compound & symmetry & system & theory & calculated E$_{gap}$ [eV] \\
\hline
Fe$_{2}$Co$_{3}$Ni$_{3}$ & P4mm & uniaxial ε_[001] = +1%, ε$_{⊥}$ = 0 & DFT-PBEsol & 0.00 \\